the gas-phase ligand exchange NbH3Cp2 + SiH2Cl2 → NbH2Cp2Cl + SiH3Cl by ωB97X-D3(BJ) → reacting Nb-H bond length in reactant 1 1.74 Å, Nb-H Mayer BO (reacting bond, reactant 1) 0.85, Hirshfeld partial charge on the Nb atom of the first reactant 0.41 e, length of the reacting Si–Cl bond in the second reactant 2.04 Å, Mayer's bond order for the reacting silicon-chlorine bond in the second-listed reactant 1.18, Hirshfeld partial charge on the Si atom of the second reactant 0.35 e